First-principles data

* surface reaction BH<sub>3</sub>(ads) + Cl(ads) → BH<sub>2</sub>(ads) + HCl(ads) on Rh(211): rev-vdW-DF2 (remark: this method missed its lab check; probably too high; no saddle, and the path may rise further; a reactant or product has no intact minimum) energy of the highest point on the proposed path relative to the reactants adsorbed separately 1.71 eV
* the reaction Me-amd* + HI* → HMe-amd* + I* on Cu(111), HMe-amd: N,N'-dimethylacetamidine, Me-amd: N,N'-dimethylacetamidinate: RPBE//rev-vdW-DF2 (remark: probably too high; no saddle, as the path falls straight to the products) energy of the highest point on the proposed path relative to the reactants adsorbed separately 0.00 eV
* the reaction MoO2I2* + H* → MoO2I* + HI* on Mo(110): r2SCAN+rVV10//rev-vdW-DF2 (remark: the same calculation in rev-vdW-DF2 missed its lab check; no saddle, and the path may rise further) energy of the highest point on the proposed path relative to the reactants adsorbed separately 2.40 eV
* HCl* + O* → OH* + Cl* on RhAl (110), mixed Al–Rh terminated surface: RPBE//rev-vdW-DF2 (remark: no saddle, as the path falls straight to the products; the top lies below the separated reactants or products) energy of the highest point on the proposed path relative to the reactants adsorbed separately -0.09 eV
* the reaction TaBr* + H* → Ta* + HBr* on N-terminated ε-TaN(10-11): optB88-vdW//rev-vdW-DF2 (remark: the same calculation in rev-vdW-DF2 missed its lab check; a much lower path may exist; no saddle, and the path may rise further) energy of the highest point on the proposed path relative to the reactants adsorbed separately 4.05 eV
* reaction Ni(tmeda)Cl2* + SiH3* → Ni(tmeda)Cl* + SiH3Cl* on Ni/Si-terminated NiSi(111), tmeda: tetramethylethylenediamine: RPBE//rev-vdW-DF2 (remark: no saddle, as the path falls straight to the products; further bonds break past the saddle) energy of the highest point on the proposed path relative to the reactants adsorbed separately 1.11 eV
* the reaction Al(CH3CH(CH2)CH3)2* + TiF4* → Al(CH3CH(CH2)CH3)2F* + TiF3* on Al-terminated γ-TiAl(110): r2SCAN+rVV10//rev-vdW-DF2 (remark: the same calculation in rev-vdW-DF2 missed its lab check; no saddle was found on the path; the slab's lower magnetic state isn't used) energy of the highest point on the proposed path relative to the reactants adsorbed separately 0.55 eV